## ZnCu2O4 (space group Fd-3m), at 300 K
r2SCAN meta-GGA results
median mean free path Λ of thermal energy carriers: 180 nm
κ-weighted median phonon speed: 3.4 km s⁻¹
median lifetime of the phonons responsible for heat conduction: 44 ps

## NiAs-type aluminum arsenide (space group P63/mmc)
r2SCAN meta-GGA results
single-axis rms displacement u_rms (Al, 0 K): 0.057 Å
single-axis rms displacement u_rms (As, 0 K): 0.041 Å

## LaBa2F6 (space group Immm)
r2SCAN meta-GGA results
single-axis rms displacement u_rms (Ba, 298 K): 0.091 Å
single-axis rms displacement u_rms (La, 298 K): 0.089 Å
single-axis rms displacement u_rms (F, 298 K): 0.115 Å

## BaAg2GeTe3S (space group P1), holes
HSE06 + spin-orbit coupling results
Seebeck coefficient at room temperature and a carrier concentration of 1e+18 cm⁻³: 411 μV/K
Seebeck coefficient at room temperature and a carrier concentration of 1e+19 cm⁻³: 219 μV/K
Seebeck coefficient at room temperature and a carrier concentration of 1e+20 cm⁻³: 70 μV/K
Seebeck coefficient at room temperature and a carrier concentration of 1e+21 cm⁻³: 23 μV/K